Task: estimate the r²SCAN result for Y₆Pd₂Ag (space group No. 71).
Answer: volume per atom 26.3 Å3/atom

Task: estimate the r²SCAN result for Ca₃Ag₃Zn (space group No. 12).
Answer: ΔH_f -0.30 eV per atom

Experimentally, KMnCl3 (tetragonal perovskite) has a density of 2.67 g/cm³ (flotation in toluene).
Task: estimate the r2SCAN+U result for KMnCl3 (space group P4/mbm).
Answer: modulus of elasticity in shear 17.3 GPa, elastic modulus (E) 44.5 GPa, Poisson's ratio 0.28, ρ 2.66 g/cm^3, modulus of hydrostatic compression 34.2 GPa and universal anisotropy index A^U 0.10

Task: estimate the r²SCAN result for SrIr₂B₂ (space group No. 70).
Answer: absorption cross section per unit volume of a small sphere in water from 400 to 700 nm 12 μm²/μm³ and absorption cross section per unit volume of a small sphere in water from 700 to 1350 nm 6.2 μm²/μm³